{"compound": "Mn", "space_group": "Pm-3n", "method": "PBEsol", "electronic density of states near the Fermi level (within about 0.2 eV) [states/eV per atom]": 1.686}